First-principles data

Calculations on Au5 K3 Pb1 (No. 74) (r²SCAN geometry, a < c < b setting) with LAK + Boltzmann transport with a constant mean free path (remark: not checked against measurements) yield a three-axis average of the transverse orbital MR at a field-mean free path product of 100 T nm of 3.5 %, a three-axis average of the transverse orbital MR at a field-mean free path product of 1000 T nm of 88 %, a longitudinal orbital MR (three-axis average, field × mean free path = 100 T nm) of 2.3 % and a longitudinal orbital MR (three-axis average, field × mean free path = 1000 T nm) of 38 %. Calculations on monoclinic CoSb2 (r2SCAN cell and atomic positions, with c > a > b) with HSE06 + Boltzmann transport with a constant mean free path (remark: not checked against measurements) yield a three-axis average of the transverse orbital MR at a field-mean free path product of 100 T nm of 2.3 %, a three-axis average of the transverse orbital MR at a field-mean free path product of 1000 T nm of 110 %, a longitudinal orbital MR (three-axis average, field × mean free path = 100 T nm) of 0.83 % and a longitudinal orbital MR (three-axis average, field × mean free path = 1000 T nm) of 20 %. With r²SCAN with spin–orbit coupling + Boltzmann transport with a constant mean free path, we obtain for Ba1 Pd1 Si3 (No. 107) (cell and coordinates from the r²SCAN meta-GGA) (remark: not checked against measurements) a three-axis average of the transverse orbital MR at a field-mean free path product of 100 T nm of 1.2 %, a three-axis average of the transverse orbital MR at a field-mean free path product of 1000 T nm of 35 %, a longitudinal orbital MR (three-axis average, field × mean free path = 100 T nm) of 0.61 % and a longitudinal orbital MR (three-axis average, field × mean free path = 1000 T nm) of 14 %. With r²SCAN with spin–orbit coupling + Boltzmann transport with a constant mean free path, we obtain for Al2 Li1 Pd1 (No. 225) (cell and coordinates from the r²SCAN meta-GGA) (remark: not checked against measurements) a three-axis average of the transverse orbital MR at a field-mean free path product of 100 T nm of 0.52 %, a three-axis average of the transverse orbital MR at a field-mean free path product of 1000 T nm of 18 %, a longitudinal orbital MR (three-axis average, field × mean free path = 100 T nm) of 0.33 % and a longitudinal orbital MR (three-axis average, field × mean free path = 1000 T nm) of 15 %. With HSE06 + Boltzmann transport with a constant mean free path, we obtain for As7 Lu2 Ni12 (No. 174) (cell and coordinates from the r²SCAN meta-GGA) (remark: not checked against measurements) a three-axis average of the transverse orbital MR at a field-mean free path product of 100 T nm of 1.7 %, a three-axis average of the transverse orbital MR at a field-mean free path product of 1000 T nm of 61 %, a longitudinal orbital MR (three-axis average, field × mean free path = 100 T nm) of 0.89 % and a longitudinal orbital MR (three-axis average, field × mean free path = 1000 T nm) of 19 %. Calculations on ScNi2In (Fm-3m) (r2SCAN structure) with PBEsol + Boltzmann transport with a constant mean free path (remark: not checked against measurements) yield a three-axis average of the transverse orbital MR at a field-mean free path product of 100 T nm of 0.85 %, a three-axis average of the transverse orbital MR at a field-mean free path product of 1000 T nm of 27 %, a longitudinal orbital MR (three-axis average, field × mean free path = 100 T nm) of 0.29 % and a longitudinal orbital MR (three-axis average, field × mean free path = 1000 T nm) of 7.9 %. Calculations on B5 Ca2 Os3 (No. 5) (r2SCAN-relaxed structure, b < c < a) with LAK + Boltzmann transport with a constant mean free path (remark: not checked against measurements) yield a three-axis average of the transverse orbital MR at a field-mean free path product of 100 T nm of 0.68 %, a three-axis average of the transverse orbital MR at a field-mean free path product of 1000 T nm of 22 %, a longitudinal orbital MR (three-axis average, field × mean free path = 100 T nm) of 0.59 % and a longitudinal orbital MR (three-axis average, field × mean free path = 1000 T nm) of 24 %. With HSE06 + Boltzmann transport with a constant mean free path, we obtain for LiCu2P2 (I4/mmm) (r2SCAN structure) (remark: not checked against measurements) a three-axis average of the transverse orbital MR at a field-mean free path product of 100 T nm of 0.24 %, a three-axis average of the transverse orbital MR at a field-mean free path product of 1000 T nm of 9.5 %, a longitudinal orbital MR (three-axis average, field × mean free path = 100 T nm) of 0.15 % and a longitudinal orbital MR (three-axis average, field × mean free path = 1000 T nm) of 7.5 %. Calculations on hexagonal ZrRuAs (cell and coordinates from the r²SCAN meta-GGA) with PBEsol + Boltzmann transport with a constant mean free path (remark: not checked against measurements) yield a three-axis average of the transverse orbital MR at a field-mean free path product of 100 T nm of 2.9 %, a three-axis average of the transverse orbital MR at a field-mean free path product of 1000 T nm of 65 %, a longitudinal orbital MR (three-axis average, field × mean free path = 100 T nm) of 1.4 % and a longitudinal orbital MR (three-axis average, field × mean free path = 1000 T nm) of 29 %. With PBEsol + Boltzmann transport with a constant mean free path, we obtain for Cd1 Mo6 Se8 (No. 148) (cell and coordinates from the r²SCAN meta-GGA) (remark: not checked against measurements) a three-axis average of the transverse orbital MR at a field-mean free path product of 100 T nm of 1.9 %, a three-axis average of the transverse orbital MR at a field-mean free path product of 1000 T nm of 51 %, a longitudinal orbital MR (three-axis average, field × mean free path = 100 T nm) of 1.2 % and a longitudinal orbital MR (three-axis average, field × mean free path = 1000 T nm) of 30 %. With PBEsol + Boltzmann transport with a constant mean free path, we obtain for LaNiGa2 (Cmmm) (r2SCAN structure, axes a < c < b) (remark: not checked against measurements) a three-axis average of the transverse orbital MR at a field-mean free path product of 100 T nm of 2.3 %, a three-axis average of the transverse orbital MR at a field-mean free path product of 1000 T nm of 56 %, a longitudinal orbital MR (three-axis average, field × mean free path = 100 T nm) of 1.2 % and a longitudinal orbital MR (three-axis average, field × mean free path = 1000 T nm) of 25 %. With PBEsol + Boltzmann transport with a constant mean free path, we obtain for ZrPtAl (P-62m) (r2SCAN structure) (remark: not checked against measurements) a three-axis average of the transverse orbital MR at a field-mean free path product of 100 T nm of 1.1 %, a three-axis average of the transverse orbital MR at a field-mean free path product of 1000 T nm of 35 %, a longitudinal orbital MR (three-axis average, field × mean free path = 100 T nm) of 0.48 % and a longitudinal orbital MR (three-axis average, field × mean free path = 1000 T nm) of 13 %. Calculations on Cu3Au-type Pd3Sn (cell and coordinates from the r²SCAN meta-GGA) with LAK + Boltzmann transport with a constant mean free path (remark: not checked against measurements) yield a three-axis average of the transverse orbital MR at a field-mean free path product of 100 T nm of 2.2 %, a three-axis average of the transverse orbital MR at a field-mean free path product of 1000 T nm of 89 %, a longitudinal orbital MR (three-axis average, field × mean free path = 100 T nm) of 1.8 % and a longitudinal orbital MR (three-axis average, field × mean free path = 1000 T nm) of 54 %. Calculations on Sr3Ag2 (R-3) (r2SCAN structure) with HSE06 + Boltzmann transport with a constant mean free path (remark: not checked against measurements) yield a three-axis average of the transverse orbital MR at a field-mean free path product of 100 T nm of 6.9 %, a three-axis average of the transverse orbital MR at a field-mean free path product of 1000 T nm of 110 %, a longitudinal orbital MR (three-axis average, field × mean free path = 100 T nm) of 4.0 % and a longitudinal orbital MR (three-axis average, field × mean free path = 1000 T nm) of 47 %. With HSE06 + Boltzmann transport with a constant mean free path, we obtain for TaH2 (Fm-3m) (r2SCAN structure) (remark: not checked against measurements) a three-axis average of the transverse orbital MR at a field-mean free path product of 100 T nm of 0.47 %, a three-axis average of the transverse orbital MR at a field-mean free path product of 1000 T nm of 16 %, a longitudinal orbital MR (three-axis average, field × mean free path = 100 T nm) of 0.11 % and a longitudinal orbital MR (three-axis average, field × mean free path = 1000 T nm) of 3.9 %. With r²SCAN + Boltzmann transport with a constant mean free path, we obtain for LaNiGa (P21/c) (r2SCAN structure, axes a < b < c) (remark: not checked against measurements) a three-axis average of the transverse orbital MR at a field-mean free path product of 100 T nm of 2.9 %, a three-axis average of the transverse orbital MR at a field-mean free path product of 1000 T nm of 79 %, a longitudinal orbital MR (three-axis average, field × mean free path = 100 T nm) of 1.3 % and a longitudinal orbital MR (three-axis average, field × mean free path = 1000 T nm) of 22 %. Calculations on B12 Y1 (No. 225) (cell and coordinates from the r²SCAN meta-GGA) with LAK + Boltzmann transport with a constant mean free path (remark: not checked against measurements) yield a three-axis average of the transverse orbital MR at a field-mean free path product of 100 T nm of 0.31 %, a three-axis average of the transverse orbital MR at a field-mean free path product of 1000 T nm of 14 %, a longitudinal orbital MR (three-axis average, field × mean free path = 100 T nm) of 0.16 % and a longitudinal orbital MR (three-axis average, field × mean free path = 1000 T nm) of 5.5 %. With HSE06 + Boltzmann transport with a constant mean free path, we obtain for As2 Ba1 Pt1 (No. 63) (r²SCAN geometry, c < a < b setting) (remark: not checked against measurements) a three-axis average of the transverse orbital MR at a field-mean free path product of 100 T nm of 2.5 %, a three-axis average of the transverse orbital MR at a field-mean free path product of 1000 T nm of 62 %, a longitudinal orbital MR (three-axis average, field × mean free path = 100 T nm) of 1.4 % and a longitudinal orbital MR (three-axis average, field × mean free path = 1000 T nm) of 26 %. With PBEsol + Boltzmann transport with a constant mean free path, we obtain for Heusler LiNi2Sn (cell and coordinates from the r²SCAN meta-GGA) (remark: not checked against measurements; the lattice has imaginary phonons at 295 K in one or more functionals) a three-axis average of the transverse orbital MR at a field-mean free path product of 100 T nm of 1.0 %, a three-axis average of the transverse orbital MR at a field-mean free path product of 1000 T nm of 21 %, a longitudinal orbital MR (three-axis average, field × mean free path = 100 T nm) of 0.12 % and a longitudinal orbital MR (three-axis average, field × mean free path = 1000 T nm) of 3.8 %. With r²SCAN + Boltzmann transport with a constant mean free path, we obtain for Pd1 Sc1 Si1 (No. 62) (r2SCAN cell and atomic positions, with c > a > b) (remark: not checked against measurements) a three-axis average of the transverse orbital MR at a field-mean free path product of 100 T nm of 1.6 %, a three-axis average of the transverse orbital MR at a field-mean free path product of 1000 T nm of 48 %, a longitudinal orbital MR (three-axis average, field × mean free path = 100 T nm) of 0.85 % and a longitudinal orbital MR (three-axis average, field × mean free path = 1000 T nm) of 22 %. Calculations on Mo1 O6 Rh2 (No. 136) (cell and coordinates from the r²SCAN meta-GGA) with LAK + Boltzmann transport with a constant mean free path (remark: not checked against measurements; it has a gap, or nearly one, in some functional, so may be no metal) yield a three-axis average of the transverse orbital MR at a field-mean free path product of 100 T nm of 0.92 %, a three-axis average of the transverse orbital MR at a field-mean free path product of 1000 T nm of 61 %, a longitudinal orbital MR (three-axis average, field × mean free path = 100 T nm) of 0.088 % and a longitudinal orbital MR (three-axis average, field × mean free path = 1000 T nm) of 3.0 %. Calculations on fcc NiH (cell and coordinates from the r²SCAN meta-GGA) with HSE06 + Boltzmann transport with a constant mean free path (remark: not checked against measurements) yield a three-axis average of the transverse orbital MR at a field-mean free path product of 100 T nm of 0.033 %, a three-axis average of the transverse orbital MR at a field-mean free path product of 1000 T nm of 2.6 %, a longitudinal orbital MR (three-axis average, field × mean free path = 100 T nm) of 0.077 % and a longitudinal orbital MR (three-axis average, field × mean free path = 1000 T nm) of 7.0 %. Calculations on Au3 Ca5 (No. 140) (cell and coordinates from the r²SCAN meta-GGA) with r²SCAN with spin–orbit coupling + Boltzmann transport with a constant mean free path (remark: not checked against measurements) yield a three-axis average of the transverse orbital MR at a field-mean free path product of 100 T nm of 4.3 %, a three-axis average of the transverse orbital MR at a field-mean free path product of 1000 T nm of 94 %, a longitudinal orbital MR (three-axis average, field × mean free path = 100 T nm) of 2.0 % and a longitudinal orbital MR (three-axis average, field × mean free path = 1000 T nm) of 30 %. Calculations on Al3 C5 Hf3 (No. 194) (cell and coordinates from the r²SCAN meta-GGA) with PBEsol + Boltzmann transport with a constant mean free path (remark: not checked against measurements) yield a three-axis average of the transverse orbital MR at a field-mean free path product of 100 T nm of 0.76 %, a three-axis average of the transverse orbital MR at a field-mean free path product of 1000 T nm of 46 %, a longitudinal orbital MR (three-axis average, field × mean free path = 100 T nm) of 0.020 % and a longitudinal orbital MR (three-axis average, field × mean free path = 1000 T nm) of 0.64 %.